## La₃GeS₂ (P3̄m1, trigonal)
r2SCAN results
e-ph resistivity at 300 K (I ∥ ab): 53.71 micro-ohm cm
phonon contribution to the c-axis resistivity at 300 K: 44.61 micro-ohm cm
electron-phonon interaction constant lambda: 0.407
electron MFP at 300 K: 5.235 nm